{"formula": "a-InGaZnO4 (cooling rate 3 K/ps)", "case": "O atom (bonded to 1 In and 2 Ga; 3.84 Å from the defect) at an O vacancy holding two H (charge +2; as one H on metal and a hydroxyl; the missing O was bonded to 1 In, 1 Ga and 1 Zn; nearest metals In at 2.0 Å, Ga at 2.0 Å, Zn at 2.5 Å, Zn at 2.9 Å and Ga at 2.9 Å)", "xc": "HSE06 on r2SCAN geometries", "remark": "such values missed their lab check; a learned potential made the glass", "¹⁷O quadrupole coupling C_Q (eQV_zz/h) [MHz]": 3.63}
{"formula": "amorphous In-Ga-Zn oxide (In:Ga:Zn = 2:2:1)", "case": "O atom (bonded to 2 In and 1 Ga at 1.83 to 2.17 Å), defect-free, quenched sample 6", "xc": "r2SCAN with semicore states", "remark": "such values missed their lab check; a learned potential made the glass", "¹⁷O quadrupole coupling C_Q (eQV_zz/h) [MHz]": 5.08}
{"formula": "amorphous indium gallium zinc oxide with an atomic ratio of In:Ga:Zn = 1:1:4", "case": "O atom (bonded to 2 In and 1 Ga; to 3 In and 1 Ga without the defect; 2.18 Å from the defect) at an O vacancy (charge +2; the missing O was bonded to 1 In, 1 Ga and 1 Zn; nearest metals Ga at 1.9 Å, In at 2.1 Å, Zn at 2.3 Å, Zn at 3.2 Å and Zn at 3.3 Å)", "xc": "r2SCAN", "remark": "such values missed their lab check; a learned potential made the glass; includes a lasting rearrangement of the glass", "¹⁷O quadrupole coupling C_Q (eQV_zz/h) [MHz]": 4.18, "EFG asymmetry parameter η": 0.12}
{"formula": "amorphous In-Zn oxide (In:Zn = 1:1)", "case": "O atom (bonded to 3 In and 1 Zn at 2.00 to 2.35 Å), defect-free, quenched sample 2", "xc": "LAK on r2SCAN geometries", "remark": "such values missed their lab check; a learned potential made the glass", "¹⁷O quadrupole coupling C_Q (eQV_zz/h) [MHz]": 1.76}